Computed values

Calculations on the triply charged cation [Bi(C₂H₃N₃)₂(H₂O)₆]³⁺ in water (square antiprismatic, singlet, ligand bound by 2 ring N, protonated at ring N ×2; ligand, in any protonation state: 1,2,4-triazole) with B3LYP-D4/C-PCM with 12 explicit outer waters yield an average Bi–N bond distance to the ligand ring of 2.512 Å, an average Bi–O distance to the coordinated water molecules of 2.565 Å, a number of solute–H···OH₂ hydrogen bonds to the outer waters of 12 and a nHB accepted from outer-shell waters of 5.